DFT results

Crystal  Symmetry  Case  Theory  Remark  Result
α-aluminum oxide  -  Re dopant on an Al site (ReAl), spin-polarized, total moment 1 μB at charge state +3 and 2 μB at charge state +2  HSE06  from an extrapolated curve; such barriers missed their lab check, and real ones can be far lower  classical hole trapping barrier from configuration-coordinate potential energy curves, defect charge +2 before capture 0.00 eV
rutile germania  P42/mnm, no. 136  Ni dopant on a Ge site (NiGe), spin-polarized, total moment 1 μB at charge state -1 and 2 μB at charge state -2  HSE06  from an extrapolated curve; such barriers missed their lab check, and real ones can be far lower  classical hole trapping barrier from configuration-coordinate potential energy curves, defect charge -2 before capture 0.38 eV